DFT results

PBEsol gives V_La (q = 0) (site 3 of 3) in La₈GeSe₇ (I4/mmm) (supercell size: 32 atoms, reference: pure elements) a defect formation energy of 3.01 eV.

PBEsol gives the (112̄0) KLiPdCl₆ surface (P312) (6.3 Å thick film) a surface energy per unit area of 0.17 J/m2.